DFT results

Li$_{4}$MnSe$_{7}$Sn$_{2}$ (Cc, No. 9) / r2SCAN+rVV10 / heat of formation: -0.95 eV per atom
FH$_{3}$KO$_{4}$P (P2$_{1}$/c, No. 14) / r2SCAN meta-GGA / main component V$_{zz}$ of the EFG tensor at F: 15.9 ×10²¹ V/m² / asymmetry parameter η of the F EFG tensor: 0.04
Y3Fe2Si4 (C2/m) / r2SCAN meta-GGA / Drude plasma energy ħΩ_p: 1.62 eV / root-mean-square Fermi velocity: 2.32 ×10⁵ m/s / bulk resistivity × electron mean free path: 48.4 ×10⁻¹⁶ Ω m² / smallest intraband plasma frequency: 1.23 eV / highest plasma frequency ω$_{p}$ in any direction: 1.98 eV / figure of merit ρλ along the optimal transport axis: 35.5 ×10⁻¹⁶ Ω m²
Ru$_{4}$Si$_{3}$Ti (Pmmm, No. 47) / r2SCAN meta-GGA / 3d-projected electron count per Ti site in the occupied bands: 2.8 / Ti 3d-band center vs. E$_{F}$ (occupied states): -3.47 eV / 4d-projected electron count per Ru site in the occupied bands: 7.5 / Ru 4d-band center vs. E$_{F}$ (occupied states): -3.52 eV / 3p-projected electron count per Si site in the occupied bands: 2.6 / Si 3p-band center vs. E$_{F}$ (occupied states): -5.33 eV
Na4NiTeO6 (P-1) / r2SCAN+U / G: 56.9 GPa / modulus of elasticity in tension: 140 GPa / Poisson ratio (ν): 0.23 / volumetric mass density: 4.54 g cm⁻³ / bulk modulus under hydrostatic loading: 84.4 GPa / universal elastic anisotropy index: 0.35
Ca2Y3Pt2 (C2/m) / r2SCAN meta-GGA / hyperbolic spectral bandwidth Δ(ħω): 0.00 eV / mean ε2 over 800–2500 nm (interband only, no Drude term): 35
F$_{6}$PtTi (C2/m, No. 12) / r2SCAN+rVV10 / heat of formation: -2.65 eV per atom
orthorhombic CaLaAuSi3 (No. 69) / r2SCAN meta-GGA (remark: metallic, and in good metals electrons carry most of the heat) / bulk-to-shear modulus ratio: 1.56 / speed of sound (longitudinal): 5.25 km s⁻¹ / shear-wave speed c$_{s}$: 3.09 km s⁻¹ / Debye sound velocity v$_{D}$: 3.42 km s⁻¹ / Debye characteristic temperature: 365 K / theoretical minimum κ$_{L}$: 0.81 W/mK
InLa$_{2}$Mg (Fm-3m, No. 225) / r2SCAN meta-GGA / volume-normalised absorption cross-section of a small spherical particle in water over 400–700 nm: 16 μm²/μm³ / volume-normalised absorption cross-section of a small spherical particle in water over 700–1350 nm: 4.4 μm²/μm³
Au$_{2}$CuPt$_{3}$ (P-3m1, No. 164) / r2SCAN meta-GGA / K$_{0}$: 211 GPa
In$_{2}$Pd$_{3}$ZnZr$_{3}$ (Amm2, No. 38) / r2SCAN meta-GGA / 5s-projected electron count per In site in the occupied bands: 1.1 / In 5s-band center vs. E$_{F}$ (occupied states): -6.12 eV / 5p-projected electron count per In site in the occupied bands: 2.5 / In 5p-band center vs. E$_{F}$ (occupied states): -2.68 eV
Ba$_{2}$Ge$_{3}$Si (Fmmm, No. 69) / r2SCAN meta-GGA / reflectance (λ = 450 nm): 41 % / reflectance (λ = 550 nm): 42 % / reflectance (λ = 633 nm): 43 % / reflectance (λ = 650 nm): 44 %
Ca2LaZn9 (R-3m) / r2SCAN meta-GGA / NN Zn–Zn separation: 2.62 Å / shortest Ca–Zn bond length: 3.17 Å / shortest La–Zn bond length: 3.17 Å
As$_{2}$GeTe$_{6}$Tl$_{2}$ (P-3, No. 147) / r2SCAN+rVV10 / cell volume per atom: 32.3 Å3/atom
BaAu2F12 (P-43m) / r2SCAN meta-GGA / shortest Au–F bond length: 1.88 Å / shortest Ba–F bond length: 2.71 Å
C$_{5}$H$_{12}$ClNO (P2$_{1}$/c, No. 14) / HSE06 hybrid DFT / computed band-gap energy: 5.93 eV
CeAl(BO3)2 (R-3) / HSE06 hybrid DFT / computed band-gap energy: 4.57 eV
AgO$_{8}$S$_{2}$Sn (R-3, No. 148) / HSE06 hybrid DFT / computed band-gap energy: 1.11 eV
InSn$_{2}$Te$_{4}$ (I-42d, No. 122) / r2SCAN+rVV10 / K$_{0}$: 29 GPa
NaO$_{6}$Sr$_{2}$Te (P2$_{1}$/c, No. 14) / r2SCAN meta-GGA / mean atoms-in-molecules (AIM) charge on Na: 0.88 e / mean atoms-in-molecules (AIM) charge on Sr: 1.65 e / mean atoms-in-molecules (AIM) charge on Te: 3.43 e / mean atoms-in-molecules (AIM) charge on O: -1.27 e
YPdGa2 (Cmcm) / r2SCAN meta-GGA / mean Bader basin volume V$_{Bader}$ of Y: 15.4 Å^3 / mean Bader basin volume V$_{Bader}$ of Pd: 21.7 Å^3 / mean Bader basin volume V$_{Bader}$ of Ga: 18.1 Å^3
Fr2Zn2S3 (C2/m) / r2SCAN+rVV10 / heat of formation: -1.13 eV per atom
Al$_{3}$Ge$_{3}$Mg (R-3, No. 148) / r2SCAN meta-GGA / computed band-gap energy: 0.00 eV
Rh$_{5}$Ru$_{2}$V (Fmm2, No. 42) / r2SCAN meta-GGA / cell volume per atom: 13.5 Å3/atom